When Li2ZnSi (space group F-43m) is calculated with r²SCAN, the formation energy is -0.3 eV per atom.
We ran r²SCAN on Lu₃Ru₃GeAs₂ (space group P3m1) and found that its density is 9.17 g/cm³, its energy above competing phases is 515 meV/atom, its cohesive energy is 5.12 eV/atom and its states at Fermi level is 0.58 per eV per atom.
We ran rev-vdW-DF2 on PdIBr (space group P2₁/c) and found that its magnetic moment is 0.0 μB per atom.
Measurements on CaTe (NaCl type, Fm-3m) find a formation enthalpy of -65 kcal/mol (298 K). When calcium monotelluride (space group F4̄3m) (non-spin-polarized) is calculated with r2SCAN+rVV10, the formation energy is -1.6 eV per atom.